| crystal | symmetry | method | DOS at the Fermi level [per eV per atom] |
|---|---|---|---|
| GdYZr2Sb2 | I4mm | r²SCAN+rVV10 | 0.67 |